DFT results

When VCu2 (space group #191) is calculated with SevenNet-0 (machine-learned potential), the formation energy is 0.05 eV/atom.